Computed values

TaPd6Ag in No. 123 by r2SCAN meta-GGA → absorption of a small sphere in water (400 to 700 nm) 9.8 μm²/μm³, absorption of a small sphere in water (700 to 1350 nm) 3.4 μm²/μm³
SnS in P212121 by r2SCAN+rVV10 → mean Bader basin volume (Sn) 24.1 Å³, mean Bader basin volume (S) 26.6 Å³
kermesite (Sb2OS2) by r2SCAN+rVV10 → electron mass within layers 2.9 m_e, electron density of states mass 1.6 m_e, effective density of conduction states at 300 K 4.9e+19 per cm³, distance to the next conduction band 0.32 eV, hole mass 1.3 m_e, hole mass within layers 1.9 m_e
C4H7ClN2Na2O4S in Imma by r2SCAN+rVV10 → shear modulus 12.1 GPa, Young's modulus 31.6 GPa, Poisson ratio 0.31, density 1.85 g/cm³, hydrostatic bulk modulus 24.7 GPa, universal anisotropy index 2.7
LaHfPd6 in No. 123 by r2SCAN meta-GGA → colour CIELAB (L*) 81, colour CIELAB (a*) -3, colour CIELAB (b*) 0.00, colour CIELAB (C*) 3
La2Au6Al3 in R-3c by r2SCAN meta-GGA → volume 20 Å³ per atom
NiRh2Ir in No. 139 by r2SCAN meta-GGA → absorption of a small sphere in water (400 to 700 nm) 6.9 μm²/μm³, absorption of a small sphere in water (700 to 1350 nm) 1.5 μm²/μm³
YbBr2 in No. 58 by r2SCAN+rVV10 → electron effective mass 0.43 electron masses